First-principles data

formula  symmetry  theory  remark  net magnetic moment μ [μB/atom]
Ti4CrTe2  I4/mcm  r2SCAN  -  0.0
TbPdIn  P-62m  r2SCAN  4f moments left out  0.0
CaCd4In  P6/mmm  r2SCAN  -  0.0
pseudobrookite-type Sc2TiO5  -  r2SCANh  -  0.0